Computed values

Crystal	System	Method	Remark	Binding energy of H (positive for bound) referenced to the H interstitial 7.0 Å deep in 4H-SiC, EF at the valence-band maximum of 4H-SiC [eV]	Binding energy of H (positive for bound) referenced to the H interstitial 7.0 Å deep in 4H-SiC, EF at midgap of 4H-SiC [eV]	Energy gained by moving H from an interstitial site 7.0 Å into 4H-SiC to the bound site, EF at the conduction-band edge of 4H-SiC [eV]
near-interface H-decorated Al_Si defect in the polar-face SiO2/4H-SiC stack	5.9 Å into the 4H-SiC from interface 1, the Si face, (0001), of 4H-SiC against SiO2	HSE06	one site in one model; not checked against measurements	0.55	1.10	-1.58